First-principles data

Calculations on trigonal NbGeC$_{2}$ in P3m1, trigonal with PBEsol yield an enthalpy of formation of 0.25 eV atom⁻¹.
Calculations on tetragonal TiHfSr$_{2}$O$_{6}$ in I4/m, tetragonal with r2SCAN (remark: doubtful: it includes the strain energy of another functional's geometry) yield an enthalpy of formation of -3.53 eV atom⁻¹.
With PBEsol, we obtain for Ge4C in I-4m2 an enthalpy of formation of 0.42 eV atom⁻¹.
Calculations on orthorhombic ZnCu$_{2}$MgO$_{4}$ in Pmmm, orthorhombic with r2SCAN+rVV10 (remark: doubtful: it includes the strain energy of another functional's geometry) yield an enthalpy of formation of -1.51 eV atom⁻¹.
With PET-OMat-S (machine-learned potential), we obtain for CSi5 in C2/m an enthalpy of formation of 0.26 eV atom⁻¹.
With PBE, we obtain for cubic Co$_{2}$VGe in Fm$\bar{3}$m, cubic an enthalpy of formation of -0.24 eV atom⁻¹.
With PBE, we obtain for trigonal SnMgAg$_{2}$Y$_{2}$ in P3m1, trigonal an enthalpy of formation of -0.38 eV atom⁻¹.
With PET-MAD-S 1.6 (machine-learned potential), we obtain for tetragonal GaSc$_{2}$N$_{3}$ in I4/mmm, tetragonal an enthalpy of formation of -1.51 eV atom⁻¹.